Computed values

Within ωB97M-V/SMD//B3LYP-D4 with no outer waters, the aqueous [Ce(P<sub>2</sub>O<sub>7</sub>)(H<sub>2</sub>O)<sub>6</sub>]⁻ ion (square antiprismatic, doublet, ligand bound by 2 phosphoryl O; ligand, in any protonation state: pyrophosphate) is found to have a Wiberg bond order from Ce to the ligand's phosphoryl O of 0.54, a lowest Wiberg index between cerium and an aqua ligand of 0.25 and a max. WBI(Ce–OH2) of 0.32.